V5W4Cr [P4/mmm, no. 123], (110)-oriented surface, 8.5 Å thick film
functional: vdW-DF-cx
workfunction: 4.50 eV

CsZnBr3 [C2/m, no. 12], (001)-oriented surface, 17.4 Å thick film
functional: DFT-HSE06
EA: 2.00 eV

BaPdO3 [C2/m, no. 12], (100)-oriented surface, 14.6 Å thick film
functional: DFT-r2SCAN
EA: 2.24 eV

Ti3MoAl2 [P-3m1, no. 164]
functional: DFT-PBEsol
remark: without LO-TO splitting
maximum zone-center phonon frequency (no LO-TO splitting): 375 cm^-1

Mg2Zn3S4Se [Imm2, no. 44], (100)-oriented surface, 7.8 Å thick film
functional: BLYP
EA: 3.00 eV

LaZrNi2Ge2 [P-3m1, no. 164], (11-20)-oriented surface, 8.3 Å thick film
functional: DFT-HSE06
workfunction: 3.90 eV

CeCoGeH [P4/nmm, no. 129], (101)-oriented surface, 10.4 Å thick film
functional: HISS
calculated bandgap: 0.00 eV

PdCuIn4 [I422, no. 97]
functional: DFT-PBEsol
heat of formation: -0.23 eV/atom